First-principles data

formula & space group & case & method & remark & log10 of the iodine solubility (atoms per host atom) at 100 °C & log10 of the iodine solubility (atoms per host atom) at 400 °C & log10 of the iodine solubility (atoms per host atom) at 800 °C \\
\hline
TiSi2 & Fddd & interstitial I, I takes a site of Si and pushes that atom out, under 1 bar each of HI and H2, if no compound forms & RPBE on rescaled r2SCAN geometries & not checked against measurements; the small cell strains the interstitial, raising its energy & -75.1 & -44.2 & -29.7 \\